Calculated properties

r2SCAN gives Na2S4O6·2H2O in C2 (remark: without LO-TO splitting) a highest zone-center phonon frequency of 3726 cm-1.